compound  symmetry  theory  magnetic moment [Bohr magnetons per atom]
tetragonal La2CoInGa  P4/mmm  r²SCAN  0.00
V5MnRu4  P4/mmm  r²SCAN  0.27